SrCaMgAsSb (Cmc21) by DFT-PBEsol (remark: without LO-TO splitting) → highest zone-center phonon 270 cm-1
CaRhN (P4/mmm), (110) surface, 5.0 Å film by BLYP → work function 2.8 eV
Ag4Br3I (I-42m), neutral Br vacancy (site 1 of 2), 32-atom cell, from the pure elements by PET-OMat-S (machine-learned potential) → formation energy 2.2 eV
InGa3As2Sb2 (C2), neutral In-on-As antisite, 32-atom cell, from the pure elements by optPBE-vdW (remark: doubtful: it includes the strain energy of another functional's geometry) → formation energy 1.8 eV
Cu2Al, (001) film, about 11 Å thick, with In for the outermost Al by HISS → calculated band gap 0.0 eV
Sc2Mn3Al (R-3m), neutral Al vacancy, 24-atom cell, from the pure elements by PET-OMat-S (machine-learned potential) → formation energy 2.7 eV
Fe₁₁Si₅ (Pm3̄m) by PBEsol+DMFT → largest lasting moment of a d shell in the paramagnet 2.374 μB, largest instantaneous moment of a d shell 2.629 μB
L12 FePd₃(311) slab, 5.8 Å film by AM05 → magnetic moment 1.1 μB/atom